Computed values

Calculations on the RbAu3Ga2(110) surface in Pnma with r2SCAN yield an E_vac − E_F of 3.52 eV.